First-principles data

We ran DFT (LDA) on the hafnium monocarbide (11-20) surface (P63mc) (slab thickness = 5.7 Å) and found that its electron affinity χ is 3.36 eV.